Calculated properties

At the DD-RSH-CAM level, Li at an interstitial site (Li_i) in ZnTe (zinc telluride) shows a distance from the Li atom to its nearest neighbour, Zn (charge +1) of 2.76 Å.